Relaxed structures from a DFT study of interstitial B at the 30° Shockley partial in Ge (Fd-3m)

They can include metastable forms and reference structures, such as a clean host or a free molecule. Learned potentials proposed many of the starting structures, and made any amorphous part.

The defect in the perfect supercell (BGe576, charge +1), relaxed in r2SCAN:
577
Lattice="20.8635 -19.6703 0 20.8635 19.6703 0 0 0 16.0607" pbc="T T T"
Ge 20.878 -17.201 0.004
Ge 23.194 -16.387 0.003
Ge 16.227 -13.927 0.002
Ge 23.183 -13.93 0.002
Ge 18.547 -13.109 0.001
Ge 25.499 -13.116 0.002
Ge 11.59 -10.655 0
Ge 18.541 -10.652 0.001
Ge 25.488 -10.659 0.002
Ge 13.907 -9.835 0
Ge 20.859 -9.834 0.001
Ge 27.803 -9.846 0.004
Ge 13.907 -7.377 0
Ge 20.855 -7.376 0.001
Ge 27.79 -7.388 0.005
Ge 9.275 -6.557 0
Ge 16.224 -6.556 0
Ge 23.171 -6.557 0.001
Ge 30.105 -6.573 0.011
Ge 9.278 -4.099 0
Ge 16.224 -4.098 0
Ge 23.163 -4.099 0.001
Ge 30.014 -4.111 0.047
Ge 4.654 -3.277 0.001
Ge 11.594 -3.278 0
Ge 18.539 -3.278 0
Ge 25.477 -3.278 0.003
Ge 4.647 -0.819 0.001
Ge 11.594 -0.82 0
Ge 18.543 -0.819 0
Ge 25.489 -0.82 0.001
Ge 39.44 -0.803 0.011
Ge 0.028 0.012 0.005
Ge 6.963 0 0.001
Ge 13.911 0 0
Ge 20.86 0.001 0
Ge 27.806 0.002 0.003
Ge 34.779 -0.003 0.013
Ge 6.959 2.457 0.001
Ge 13.911 2.458 0
Ge 20.862 2.459 0
Ge 27.814 2.46 0
Ge 34.774 2.461 -0.001
Ge 9.277 3.276 0.001
Ge 16.228 3.279 0
Ge 23.18 3.279 0
Ge 30.132 3.28 0.001
Ge 37.096 3.286 0.003
Ge 9.271 5.733 0.001
Ge 16.229 5.737 0
Ge 23.182 5.737 0
Ge 30.135 5.738 0
Ge 11.591 6.55 0.002
Ge 18.546 6.556 0
Ge 25.499 6.557 0
Ge 32.453 6.557 0
Ge 11.585 9.008 0.002
Ge 18.55 9.014 0.001
Ge 25.502 9.015 0
Ge 13.907 9.832 -0.001
Ge 20.868 9.834 0
Ge 27.819 9.835 0
Ge 13.903 12.296 0.013
Ge 20.875 12.292 0.003
Ge 27.822 12.293 0
Ge 23.192 13.114 0.002
Ge 23.204 15.572 0.004
Ge 18.668 16.405 0.047
Ge 37.245 -4.111 0.109
Ge 32.3 -3.266 0.107
Ge 19.711 -16.387 2.009
Ge 19.704 -13.93 2.009
Ge 26.66 -13.934 2.009
Ge 15.067 -13.11 2.009
Ge 22.022 -13.113 2.009
Ge 15.065 -10.652 2.008
Ge 22.015 -10.656 2.009
Ge 28.97 -10.659 2.009
Ge 10.432 -9.836 2.007
Ge 17.383 -9.833 2.009
Ge 24.331 -9.838 2.01
Ge 10.433 -7.378 2.007
Ge 17.381 -7.376 2.008
Ge 24.324 -7.381 2.011
Ge 31.28 -7.385 2.012
Ge 12.749 -6.557 2.007
Ge 19.697 -6.556 2.008
Ge 26.638 -6.562 2.014
Ge 33.599 -6.568 2.018
Ge 5.808 -4.099 2.01
Ge 12.752 -4.099 2.006
Ge 19.695 -4.098 2.008
Ge 26.603 -4.104 2.026
Ge 33.613 -4.113 2.009
Ge 8.123 -3.279 2.008
Ge 15.066 -3.278 2.006
Ge 22.01 -3.277 2.01
Ge 35.932 -3.263 2.01
Ge 1.18 -0.815 2.014
Ge 8.12 -0.821 2.008
Ge 15.068 -0.82 2.007
Ge 22.016 -0.819 2.009
Ge 28.966 -0.818 2.01
Ge 35.945 -0.809 2.018
Ge 3.494 0.005 2.011
Ge 10.437 -0.001 2.008
Ge 17.385 0.001 2.007
Ge 24.333 0.001 2.009
Ge 31.291 -0.001 2.009
Ge 38.265 0.009 2.013
Ge 3.487 2.462 2.01
Ge 10.435 2.457 2.009
Ge 17.386 2.459 2.007
Ge 24.338 2.459 2.008
Ge 31.294 2.46 2.007
Ge 38.256 2.466 2.01
Ge 5.803 3.279 2.009
Ge 12.753 3.276 2.008
Ge 19.703 3.279 2.007
Ge 26.655 3.28 2.008
Ge 33.613 3.279 2.009
Ge 12.751 5.733 2.009
Ge 19.706 5.737 2.008
Ge 26.658 5.737 2.007
Ge 33.613 5.738 2.007
Ge 8.114 6.554 2.009
Ge 15.068 6.555 2.007
Ge 22.023 6.556 2.008
Ge 28.976 6.556 2.008
Ge 15.068 9.014 2.009
Ge 22.026 9.014 2.008
Ge 28.978 9.015 2.007
Ge 10.425 9.827 2.01
Ge 17.388 9.834 2.007
Ge 24.344 9.835 2.008
Ge 17.391 12.294 2.009
Ge 24.348 12.292 2.009
Ge 19.716 13.112 2.01
Ge 26.665 13.113 2.009
Ge 22.079 16.398 2.027
Ge 28.903 -3.275 2.05
Ge 19.779 15.569 2.05
Ge 20.869 -17.209 4.016
Ge 23.187 -16.39 4.016
Ge 16.226 -13.931 4.016
Ge 23.182 -13.932 4.016
Ge 18.544 -13.112 4.016
Ge 25.5 -13.114 4.016
Ge 11.59 -10.655 4.015
Ge 18.54 -10.654 4.016
Ge 25.494 -10.656 4.016
Ge 13.906 -9.834 4.016
Ge 20.857 -9.835 4.016
Ge 27.812 -9.838 4.016
Ge 13.906 -7.376 4.015
Ge 20.853 -7.378 4.017
Ge 27.806 -7.38 4.017
Ge 9.276 -6.558 4.015
Ge 16.223 -6.556 4.015
Ge 23.168 -6.558 4.018
Ge 30.124 -6.559 4.019
Ge 9.283 -4.1 4.014
Ge 16.221 -4.098 4.014
Ge 23.155 -4.1 4.023
Ge 30.125 -4.102 4.017
Ge 37.096 -4.099 4.015
Ge 4.663 -3.277 4.023
Ge 11.597 -3.278 4.014
Ge 18.535 -3.277 4.014
Ge 25.465 -3.277 4.031
Ge 32.448 -3.277 4.015
Ge 4.65 -0.819 4.018
Ge 11.595 -0.82 4.015
Ge 18.541 -0.819 4.015
Ge 25.491 -0.819 4.017
Ge 32.454 -0.819 4.015
Ge 39.42 -0.817 4.019
Ge 0.011 0.003 4.017
Ge 6.965 0.001 4.017
Ge 13.912 0 4.015
Ge 20.858 0.002 4.015
Ge 27.81 0.004 4.018
Ge 34.771 0.004 4.02
Ge 6.961 2.459 4.016
Ge 13.912 2.458 4.016
Ge 20.861 2.46 4.015
Ge 27.814 2.462 4.016
Ge 34.774 2.462 4.016
Ge 9.278 3.278 4.016
Ge 16.228 3.279 4.015
Ge 23.179 3.279 4.015
Ge 30.133 3.278 4.016
Ge 37.092 3.282 4.016
Ge 9.274 5.736 4.016
Ge 16.228 5.737 4.015
Ge 23.182 5.737 4.015
Ge 30.136 5.737 4.015
Ge 11.592 6.554 4.016
Ge 18.546 6.557 4.015
Ge 25.499 6.557 4.015
Ge 32.453 6.556 4.015
Ge 11.589 9.012 4.016
Ge 18.548 9.016 4.016
Ge 25.502 9.014 4.015
Ge 13.907 9.832 4.016
Ge 20.867 9.832 4.017
Ge 27.82 9.834 4.015
Ge 13.91 12.29 4.02
Ge 20.871 12.29 4.018
Ge 27.823 12.292 4.015
Ge 16.227 13.113 4.015
Ge 23.19 13.113 4.017
Ge 23.216 15.571 4.031
Ge 18.556 16.395 4.017
Ge 19.708 -16.39 6.023
Ge 19.704 -13.932 6.023
Ge 26.659 -13.934 6.023
Ge 15.066 -13.112 6.023
Ge 22.022 -13.113 6.023
Ge 15.064 -10.654 6.023
Ge 22.017 -10.655 6.023
Ge 28.973 -10.657 6.023
Ge 10.432 -9.836 6.023
Ge 17.381 -9.835 6.023
Ge 24.335 -9.836 6.023
Ge 10.434 -7.378 6.023
Ge 17.379 -7.377 6.023
Ge 24.33 -7.378 6.023
Ge 31.289 -7.38 6.023
Ge 12.75 -6.556 6.023
Ge 19.694 -6.556 6.023
Ge 26.647 -6.558 6.023
Ge 33.608 -6.558 6.023
Ge 5.823 -4.1 6.023
Ge 12.751 -4.098 6.023
Ge 19.684 -4.098 6.023
Ge 26.647 -4.1 6.023
Ge 33.612 -4.101 6.022
Ge 8.133 -3.278 6.023
Ge 15.067 -3.278 6.023
Ge 21.995 -3.276 6.023
Ge 28.968 -3.278 6.022
Ge 35.932 -3.276 6.022
Ge 1.171 -0.819 6.023
Ge 8.124 -0.82 6.023
Ge 15.068 -0.82 6.023
Ge 22.015 -0.818 6.023
Ge 28.972 -0.82 6.023
Ge 35.937 -0.818 6.023
Ge 3.488 0.002 6.023
Ge 10.439 0 6.023
Ge 17.384 0.001 6.023
Ge 24.333 0.004 6.023
Ge 31.291 0.001 6.023
Ge 38.255 0.004 6.023
Ge 3.483 2.46 6.023
Ge 10.437 2.458 6.023
Ge 17.386 2.46 6.023
Ge 24.337 2.461 6.023
Ge 31.294 2.459 6.023
Ge 38.254 2.462 6.023
Ge 5.801 3.279 6.023
Ge 12.754 3.278 6.023
Ge 19.703 3.28 6.023
Ge 26.654 3.282 6.023
Ge 33.612 3.28 6.023
Ge 12.752 5.735 6.023
Ge 19.705 5.738 6.023
Ge 26.658 5.739 6.023
Ge 33.612 5.738 6.023
Ge 8.114 6.555 6.023
Ge 15.069 6.556 6.023
Ge 22.023 6.555 6.023
Ge 28.977 6.556 6.023
Ge 15.069 9.014 6.023
Ge 22.027 9.012 6.023
Ge 28.979 9.014 6.023
Ge 10.428 9.832 6.023
Ge 17.387 9.835 6.023
Ge 24.345 9.833 6.023
Ge 17.39 12.293 6.023
Ge 24.348 12.29 6.023
Ge 19.709 13.113 6.023
Ge 26.666 13.112 6.023
Ge 19.713 15.572 6.023
Ge 22.035 16.394 6.023
Ge 20.869 -17.209 8.029
Ge 23.187 -16.39 8.03
Ge 16.226 -13.931 8.03
Ge 23.182 -13.933 8.03
Ge 18.544 -13.112 8.03
Ge 25.499 -13.114 8.03
Ge 11.59 -10.655 8.031
Ge 18.54 -10.654 8.03
Ge 25.494 -10.656 8.03
Ge 13.906 -9.834 8.03
Ge 20.857 -9.835 8.029
Ge 27.812 -9.838 8.029
Ge 13.906 -7.376 8.031
Ge 20.853 -7.378 8.029
Ge 27.806 -7.38 8.029
Ge 9.276 -6.558 8.03
Ge 16.223 -6.556 8.031
Ge 23.168 -6.558 8.028
Ge 30.124 -6.559 8.027
Ge 9.283 -4.1 8.032
Ge 16.221 -4.098 8.032
Ge 23.155 -4.1 8.022
Ge 30.125 -4.101 8.028
Ge 37.097 -4.1 8.03
Ge 4.663 -3.277 8.023
Ge 11.597 -3.278 8.032
Ge 18.535 -3.277 8.032
Ge 25.465 -3.277 8.015
Ge 32.448 -3.277 8.029
Ge 4.65 -0.819 8.028
Ge 11.595 -0.821 8.031
Ge 18.541 -0.819 8.03
Ge 25.491 -0.819 8.029
Ge 32.454 -0.819 8.03
Ge 39.421 -0.817 8.027
Ge 0.011 0.003 8.029
Ge 6.965 0.001 8.029
Ge 13.912 0 8.03
Ge 20.858 0.002 8.03
Ge 27.81 0.004 8.027
Ge 34.771 0.004 8.026
Ge 6.961 2.459 8.029
Ge 13.912 2.458 8.03
Ge 20.861 2.46 8.03
Ge 27.814 2.462 8.029
Ge 34.774 2.462 8.029
Ge 9.278 3.278 8.03
Ge 16.228 3.279 8.031
Ge 23.179 3.28 8.031
Ge 30.133 3.278 8.03
Ge 37.092 3.282 8.029
Ge 9.274 5.736 8.03
Ge 16.228 5.737 8.03
Ge 23.182 5.737 8.031
Ge 30.136 5.737 8.031
Ge 11.592 6.554 8.03
Ge 18.546 6.557 8.031
Ge 25.499 6.557 8.031
Ge 32.453 6.556 8.031
Ge 11.589 9.012 8.029
Ge 18.548 9.016 8.029
Ge 25.503 9.014 8.031
Ge 13.907 9.832 8.029
Ge 20.868 9.832 8.029
Ge 27.82 9.834 8.03
Ge 13.91 12.29 8.026
Ge 20.871 12.29 8.027
Ge 27.823 12.292 8.03
Ge 16.227 13.113 8.03
Ge 23.19 13.113 8.029
Ge 23.216 15.571 8.015
Ge 18.556 16.395 8.029
Ge 19.711 -16.387 10.037
Ge 19.704 -13.93 10.037
Ge 26.66 -13.934 10.037
Ge 15.067 -13.11 10.036
Ge 22.022 -13.113 10.037
Ge 15.065 -10.652 10.037
Ge 22.015 -10.656 10.036
Ge 28.97 -10.659 10.037
Ge 10.432 -9.836 10.038
Ge 17.383 -9.833 10.037
Ge 24.331 -9.838 10.035
Ge 10.433 -7.378 10.039
Ge 17.381 -7.376 10.038
Ge 24.323 -7.381 10.035
Ge 31.28 -7.385 10.033
Ge 12.749 -6.557 10.039
Ge 19.697 -6.556 10.037
Ge 26.638 -6.562 10.031
Ge 33.599 -6.568 10.028
Ge 5.808 -4.099 10.036
Ge 12.752 -4.099 10.04
Ge 19.695 -4.098 10.037
Ge 26.603 -4.104 10.019
Ge 33.612 -4.113 10.036
Ge 8.123 -3.279 10.037
Ge 15.066 -3.278 10.04
Ge 22.01 -3.277 10.036
Ge 28.903 -3.275 9.995
Ge 35.931 -3.263 10.035
Ge 1.18 -0.814 10.031
Ge 8.12 -0.821 10.037
Ge 15.068 -0.82 10.039
Ge 22.016 -0.819 10.037
Ge 28.966 -0.818 10.036
Ge 35.946 -0.809 10.028
Ge 3.494 0.005 10.035
Ge 10.437 -0.001 10.038
Ge 17.385 0.001 10.039
Ge 24.333 0.002 10.036
Ge 31.291 0 10.036
Ge 38.265 0.009 10.033
Ge 3.487 2.462 10.036
Ge 10.435 2.457 10.037
Ge 17.386 2.459 10.038
Ge 24.338 2.459 10.038
Ge 31.293 2.46 10.038
Ge 38.256 2.466 10.036
Ge 5.803 3.279 10.036
Ge 12.753 3.276 10.037
Ge 19.703 3.279 10.038
Ge 26.655 3.28 10.037
Ge 33.613 3.279 10.037
Ge 12.751 5.733 10.036
Ge 19.706 5.737 10.038
Ge 26.658 5.737 10.038
Ge 33.613 5.738 10.039
Ge 8.114 6.554 10.037
Ge 15.068 6.555 10.038
Ge 22.023 6.556 10.038
Ge 28.976 6.556 10.038
Ge 15.068 9.014 10.037
Ge 22.026 9.014 10.037
Ge 28.978 9.015 10.038
Ge 10.425 9.828 10.036
Ge 17.388 9.834 10.038
Ge 24.344 9.835 10.038
Ge 17.391 12.294 10.036
Ge 24.348 12.292 10.036
Ge 19.716 13.112 10.036
Ge 26.665 13.113 10.037
Ge 19.778 15.569 9.996
Ge 22.078 16.398 10.02
Ge 37.244 -4.112 11.936
Ge 32.3 -3.265 11.936
Ge 20.878 -17.201 12.042
Ge 23.194 -16.387 12.043
Ge 16.227 -13.927 12.044
Ge 23.183 -13.93 12.044
Ge 18.547 -13.109 12.045
Ge 25.499 -13.116 12.044
Ge 11.59 -10.655 12.046
Ge 18.541 -10.652 12.045
Ge 25.488 -10.659 12.043
Ge 13.907 -9.835 12.046
Ge 20.859 -9.834 12.045
Ge 27.803 -9.846 12.042
Ge 13.907 -7.376 12.046
Ge 20.855 -7.376 12.045
Ge 27.79 -7.388 12.041
Ge 9.275 -6.557 12.046
Ge 16.224 -6.556 12.046
Ge 23.171 -6.557 12.044
Ge 30.105 -6.574 12.034
Ge 9.278 -4.099 12.046
Ge 16.224 -4.098 12.046
Ge 23.164 -4.099 12.045
Ge 30.013 -4.111 11.998
Ge 4.654 -3.277 12.045
Ge 11.594 -3.278 12.046
Ge 18.539 -3.278 12.046
Ge 25.477 -3.277 12.042
Ge 4.647 -0.819 12.044
Ge 11.594 -0.82 12.046
Ge 18.543 -0.819 12.046
Ge 25.489 -0.82 12.044
Ge 39.44 -0.803 12.034
Ge 0.028 0.012 12.041
Ge 6.963 0 12.045
Ge 13.911 0 12.046
Ge 20.86 0.001 12.045
Ge 27.806 0.002 12.042
Ge 34.779 -0.003 12.033
Ge 6.959 2.457 12.045
Ge 13.911 2.458 12.046
Ge 20.862 2.459 12.046
Ge 27.814 2.46 12.045
Ge 34.774 2.461 12.047
Ge 9.277 3.276 12.045
Ge 16.228 3.279 12.046
Ge 23.18 3.279 12.045
Ge 30.132 3.28 12.044
Ge 37.097 3.286 12.043
Ge 9.271 5.733 12.044
Ge 16.229 5.737 12.046
Ge 23.182 5.737 12.046
Ge 30.135 5.738 12.045
Ge 11.591 6.55 12.044
Ge 18.547 6.556 12.045
Ge 25.499 6.557 12.046
Ge 32.453 6.557 12.046
Ge 11.585 9.008 12.043
Ge 18.55 9.014 12.044
Ge 25.502 9.015 12.045
Ge 13.907 9.832 12.046
Ge 20.868 9.834 12.045
Ge 27.819 9.835 12.046
Ge 13.903 12.296 12.033
Ge 20.875 12.292 12.042
Ge 27.822 12.293 12.045
Ge 23.192 13.114 12.044
Ge 23.204 15.571 12.042
Ge 18.667 16.405 11.999
Ge 32.446 -0.813 12.056
Ge 16.235 13.106 12.056
Ge 19.745 -16.353 14.053
Ge 19.721 -13.905 14.053
Ge 26.646 -13.949 14.053
Ge 15.068 -13.112 14.053
Ge 22.035 -13.098 14.053
Ge 15.066 -10.654 14.053
Ge 28.936 -10.693 14.053
Ge 22.023 -10.644 14.053
Ge 10.432 -9.835 14.053
Ge 17.383 -9.834 14.053
Ge 24.338 -9.831 14.053
Ge 31.201 -7.468 14.053
Ge 10.433 -7.377 14.053
Ge 17.381 -7.377 14.053
Ge 24.329 -7.375 14.053
Ge 33.523 -6.722 14.053
Ge 12.749 -6.556 14.053
Ge 19.698 -6.557 14.053
Ge 26.645 -6.558 14.053
Ge 32.967 -4.327 14.051
Ge 5.808 -4.099 14.053
Ge 12.751 -4.098 14.053
Ge 19.695 -4.098 14.053
Ge 26.628 -4.1 14.053
B 34.772 -3.689 14.053
Ge 8.123 -3.278 14.053
Ge 15.067 -3.278 14.053
Ge 22.01 -3.278 14.053
Ge 28.939 -3.276 14.053
Ge 36.578 -3.052 14.053
Ge 1.173 -0.818 14.053
Ge 8.12 -0.82 14.053
Ge 15.068 -0.82 14.053
Ge 22.017 -0.82 14.053
Ge 28.959 -0.818 14.053
Ge 36.023 -0.656 14.053
Ge 3.489 -0.001 14.053
Ge 10.437 0 14.053
Ge 17.385 0.001 14.053
Ge 24.334 0.001 14.053
Ge 31.275 0.007 14.053
Ge 38.344 0.092 14.053
Ge 3.48 2.455 14.053
Ge 10.435 2.458 14.053
Ge 17.387 2.459 14.053
Ge 24.338 2.459 14.053
Ge 31.292 2.465 14.053
Ge 38.294 2.529 14.053
Ge 5.795 3.268 14.053
Ge 12.752 3.277 14.053
Ge 19.704 3.279 14.053
Ge 26.655 3.279 14.053
Ge 33.612 3.279 14.053
Ge 12.75 5.735 14.053
Ge 19.706 5.737 14.053
Ge 26.658 5.737 14.053
Ge 33.613 5.738 14.053
Ge 8.098 6.529 14.053
Ge 15.068 6.555 14.053
Ge 22.023 6.556 14.053
Ge 28.976 6.557 14.053
Ge 15.069 9.015 14.053
Ge 22.026 9.014 14.053
Ge 28.978 9.015 14.053
Ge 10.387 9.765 14.053
Ge 17.389 9.829 14.053
Ge 24.344 9.835 14.053
Ge 17.406 12.287 14.053
Ge 24.348 12.293 14.053
Ge 19.723 13.112 14.053
Ge 26.665 13.114 14.053
Ge 19.742 15.57 14.053
Ge 22.054 16.394 14.053
Ge 32.447 -0.814 16.049
Ge 16.235 13.107 16.05
